Simulation summary

freestanding (100)-oriented antipolar Pbca HfO2 thin film with a thickness of 5 cation layers, indexing cell: 10.0 × 5.2 × 5.0 Å, adsorbates: none; one-shot HSE06 on r²SCAN+rVV10 orbitals and geometries (remark: this method missed its lab check; the k-mesh can miss a band edge); ionization energy from the bulk VBM at the surface with the higher vacuum level 8.74 eV; ionisation potential from the bulk valence band maximum at the lower-vacuum-level face 8.49 eV
substrate-free ZrO2 film 5 cation layers thick, cut parallel to the (111) plane of the monoclinic P21/c crystal, bare slab, in-plane cell relaxed, areas from the unrelaxed cell; r²SCAN+rVV10 (remark: the same calculation in HSE06 missed its lab check; the k-mesh can miss a band edge); ionization energy from the bulk VBM averaged over both surfaces 7.19 eV
Pca2_1 Hf0.5Zr0.5O2 (101) slab in vacuum (8 cation layers), P ∥ c, alternating Hf/Zr planes, 3 H2O(ads) per face and 1 H⁺ moved (P+ face → P− face) per 37 Å²; r²SCAN+rVV10 (remark: the same calculation in HSE06 missed its lab check; some molecules are loosely bound and turn easily; sensitive to the arrangement of H; the k-mesh can miss a band edge); ionisation energy I from bulk E_v at the surface with positive bound charge 5.52 eV; ionization energy (IE) from the bulk VBM at the face with negative polarization charge 5.93 eV